Calculated properties

BaPCl (Cc), biaxial ε∥ = -1%, (001) plane / PBEsol / strain-induced change in total energy: 1.018 meV atom⁻¹ / mean in-plane stress (negative in compression): -0.510 GPa
WMo2VS8 (P3m1), biaxial ε∥ = -1.5%, (0001) plane / PBE+D3(BJ) / density of states within about 0.4 eV of the Fermi energy: 0.172 states/eV per atom / spin polarisation near the Fermi level: -15.63 % / maximum local spin moment: 0.627 μ_B / strain-induced change in total energy: 7.081 meV atom⁻¹ / mean in-plane stress (negative in compression): -4.348 GPa
rhombohedral Al4C3, (0001) biaxial strain, ε∥ = +4.5%, ε⊥ = 0 / PBE / computed smallest direct gap: 1.895 eV
BaCaMn2O6 (Fm-3m) / PBE (remark: not the ground state; doubtful) / computed band-gap energy: 0.0 eV
Pt2Pd2Si3Ge (Pm) / WC / computed band-gap energy: 0.0 eV
NbWHf2O8 (Immm), lattice parameters set to NbWTi2O8 values / PBEsol / mean NN distance: 1.962 Å / Hf-site bond length averaged over the 6 nearest neighbours: 2.002 Å
Cd5ZnSSe5 (Cm), +2.4% [010] uniaxial strain / PET-OMat-S (machine-learned potential) / strain-induced change in total energy: 2.288 meV atom⁻¹ / uniaxial tensile stress (negative in compression): 1.095 GPa
Hg2SSe (R3m) / PBEsol / average volume per atom: 27 Å³/atom
SnWS2Se2 (Cm) / rVV10 / average volume per atom: 24 Å³/atom
Sn3ReS8 (P-6m2), lattice parameters set to Mo3ReS8 values / LDA / net magnetic moment μ: 0.0 μ_B/atom
Ta2NbN3 (P3) / PW91 / density of states within about 0.4 eV of the Fermi energy: 0.124 states/eV per atom
GePbCSn (P3m1) / PBEsol / density of states within about 0.2 eV of the Fermi energy: 0.508 states/eV per atom / average Fermi velocity: 6.646 10⁵ m/s
Sc2AlP3 (P-6m2), at 2.5 GPa / PBEsol / density of states within about 0.2 eV of the Fermi energy: 0.192 states/eV per atom
Mg3SeTe2 (P-6m2) / PBEsol / reciprocal of the direction-averaged inverse hole effective mass: 0.385 m₀
Ti3VO8 (Cm), biaxial ε∥ = -0.5%, (001) plane / PBE / average volume per atom: 12 Å³/atom
TaCrC2 (R-3m) / MACE-MPA-0 (machine-learned potential) / G_VRH: 154.1 GPa / Young's modulus (Voigt–Reuss–Hill average): 390.5 GPa / elastic stiffness coefficient c11: 465.6 GPa / elastic stiffness coefficient c12: 162.9 GPa / elastic stiffness coefficient c13: 187.1 GPa / elastic stiffness coefficient c33: 515.4 GPa